scalar-relativistic r²SCAN predicts that a pair of neutral F and Ba atoms in vacuum (lowest electronic state found, interaction energy divided by the bare nuclear Coulomb repulsion) (remark: not checked against measurements) has an interatomic screening function at 1.1 Å separation of 0.00639, an interatomic screening function at 1.2 Å separation of 0.00396, an interatomic screening function at 1.3 Å separation of 0.00230, an interatomic screening function at 1.4 Å separation of 0.00113, an interatomic screening function at 1.5 Å separation of 0.000279 and an interatomic screening function at 1.6 Å separation of -0.000366.
PBE0-D3(BJ)//ωB97X-D3(BJ) predicts that gaseous P2H4 (name: diphosphane) (remark: not checked against measurements; the ion is at best metastable) has an electron affinity (adiabatic) of -0.23 eV and a negative-ion vertical detachment energy of 0.80 eV.
HSE06 on r²SCAN geometries gives an O atom (bonded to 3 In and 1 Zn at 1.96 to 2.25 Å) in a-InGaZnO (In:Ga:Zn = 2:1:2) (non-defective cell, melt-quench realization 4) (remark: such values missed their lab check; a learned potential made the glass) a ¹⁷O QCC (C_Q) of -1.86 MHz.
B2GP-PLYP-D3(BJ)//ωB97X-D3(BJ) gives the gas-phase dissociative electron attachment e⁻ + BMe(NEtMe) → B(NEtMe) + CH3⁻ (remark: not checked against measurements) a minimum energy thermochemically required for the reaction at 0 K of 2.97 eV.
r²SCAN+rVV10 predicts that SiH3(NiPr2) on H-terminated Si(111), all top-layer Si dangling bonds capped by H (adsorbed without dissociation, 0.87/nm²) (remark: not checked against measurements) has an electronic adsorption energy ΔE_ads, exothermic negative of -0.40 eV.
r²SCAN+rVV10 gives gadolinium- and tantalum-codoped Hf0.5Zr0.5O2, space group Pbcn (No. 60), cation-site fractions 3.12% Gd and 3.12% Ta (fully relaxed Hf15Zr15GdTaO64 supercell, one special quasi-random structure) a Ta effective coordination number of 5.7, an average length of bonds to Ta of 1.988 Å, an O effective coordination number of 2.9 and an average length of bonds to O of 2.086 Å.
DFT (LDA) gives perovskite BaTiO3 with 2 interstitial H and 1 Ba vacancy in 8 formula units (lowest arrangement found, stress-free, space group P1, pseudocubic axes a ≤ b ≤ c) (remark: not checked against measurements; the cell is polar, so this may be a frozen ferroelectric's response; includes local shifts around the defects) a P_ionic from formal oxidation states of 15.1 μC cm⁻².
B2GP-PLYP-D3(BJ)//ωB97X-D3(BJ) gives the appearance of Cl⁺ from gaseous SiCl(NCO) under electron impact (co-products: Si(NCO) + 2 e⁻) (remark: not checked against measurements) a minimum energy thermochemically required for the reaction at 0 K of 17.27 eV.
r²SCAN ΔSCF on r²SCAN+rVV10 geometries gives a Hf atom (bonded to 4 I, and to N of the surface) of intact adsorbed HfI4 on β-Si3N4 (0001) with surface densities of 6.0 nm⁻² for NH2 and 6.0 nm⁻² for NH (surface coverage 0.67 nm⁻²) (remark: not checked against measurements; less sure, as electrons probably drifted into a level that the hole pulls down; less sure for a transition metal in a compound) a ΔEB(Hf 4f7/2) relative to Hf bound to 4 I in HfI4(g) of -2.17 eV and a final-state term of ΔBE(Hf 4f7/2) vs. gas-phase HfI4 (reference Hf bonded to 4 I) of -0.89 eV.
r²SCAN-D4//ωB97X-D3(BJ) gives dissociative electron attachment to gas-phase RuF3(NH2) forming NH2⁻ and RuF3 (remark: not checked against measurements; a ground state's spin is unsure) a minimum energy thermochemically required for the reaction at 0 K of 2.21 eV.
PBEsol ΔSCF on r²SCAN+rVV10 geometries predicts that a surface C atom (bonded to 3 H, and to C of the adsorbate; 0.1 Å above the adsorbate-free surface's top heavy atom) beside reacted hexafluoroacetylacetone (enol) (turned into C6H5F6O2 (with CH3 from the slab, on Si)) on amorphous SiO2 with 4.1 Si-CH3 per nm² (coverage 0.69 per nm²) (remark: its lab check passed, but had no case like this; one small patch, and a learned potential made the glass; other products may be lower) has a binding energy Eb of the carbon 1s level with respect to the vacuum level of the surface without adsorbates (calibrated to one measured line) of 290.03 eV.
PBE0-D3(BJ)//ωB97X-D3(BJ) gives the gas-phase dissociative ionization e⁻ + PI2 → PI⁺ + I + 2 e⁻ (remark: not checked against measurements) a minimum energy thermochemically required for the reaction at 0 K of 10.82 eV.
r²SCAN with half a core hole predicts that an O atom (neighbours Ga at 1.87 Å (which has 4 O), Zn at 1.99 Å (4 O), In at 2.04 Å (5 O)) in a-InGaZnO4 obtained at a quenching rate of 3 K ps⁻¹ (quenched structure 2, no defects, broadening of 1 eV, energy axis shifted so the ZnO peak matches experiment) (remark: not checked against measurements; a learned potential made the glass) has a X-ray absorption cross-section σ at O K-edge peak 1 of 2 of 1.10 Mb and an absolute height of the 2nd of 2 peaks in the oxygen K-edge absorption spectrum of 0.48 Mb.
transition-state theory on HSE06-D3(BJ)//r²SCAN+rVV10 predicts that the etch step *AlCl + *OH + HF(g) + HF(g) → *AlCl-F + HF(g) + H2O(g) (HF turning OH into H2O, with a second HF as the proton's relay) on chlorinated (0001) surface of α-Al2O3 bearing 5.1 terminal chlorine atoms and 5.1 bridging OH groups per square nanometer (1.37 nm² surface cell) (remark: not checked against measurements) has a common logarithm of the rate coefficient in s⁻¹ for crossing the barrier from the adsorbed state at 25 °C of -11.5, a common logarithm of the rate coefficient in s⁻¹ for crossing the barrier from the adsorbed state at 250 °C of -1.5 and a common logarithm of the rate coefficient in s⁻¹ for crossing the barrier from the adsorbed state at 600 °C of 3.8.
ωB97X-D3(BJ) predicts that gaseous LaMeCl2 (name: dichloro(methyl)lanthanum) has an interatomic distance d(La-C) of 2.459 Å, a distance from the lanthanum centre to a ligand chlorine atom of 2.607 Å, a θ(C–La–Cl) of 111 degrees and a chlorine–lanthanum–chlorine angle of 121 degrees.
DFT-HSE06 gives interstitial H next to interstitial H in ZrSiO4 (I41/amd) (in its lowest form at each charge) (remark: the pair may not be bound; not checked against measurements) a formation energy change ΔE_form at the VBM for defect charge +2 and a -1.5% hydrostatic change in cell volume of 84 meV, a formation energy change ΔE_form at the VBM for defect charge +2 and a +1.5% hydrostatic change in cell volume of -85 meV, a change in defect formation energy at -2% biaxial strain in the (001) plane for charge state +2, with the Fermi level at the VBM of 133 meV, a change in defect formation energy at +2% biaxial strain in the (001) plane for charge state +2, with the Fermi level at the VBM of -107 meV, a strain-induced shift in formation energy for the lowest-energy defect orientation, uniaxial stress along [100], -1% strain, q = +2, EF = E_VBM of 24 meV and a strain-induced shift in formation energy for the lowest-energy defect orientation, uniaxial stress along [100], +1% strain, q = +2, EF = E_VBM of -36 meV.